First-principles data

r²SCAN+rVV10 run on Sc3TiN4 (No. 221), keeping the YSc3N4 lattice finished: density of states within about 0.2 eV of the Fermi energy = 0.200 states/eV per atom, spin polarisation of the electronic states near the Fermi level = 9.59 %, maximum spin magnetic moment on a single atom = 0.166 μ_B
r²SCAN run on Zr2Ga3Al3 (No. 119), (001) plane strained biaxially by +1.6% finished: density of states within about 0.2 eV of the Fermi energy = 0.261 states/eV per atom
LDA run on InGaS2 (No. 187), (0001) plane strained biaxially by +2.25% finished: mean atomic volume = 23.5 Å^3/atom
HSE06+D3(BJ) run on Si3P4 (No. 176), under 1 GPa finished: calculated VBM–CBM gap = 0.63 eV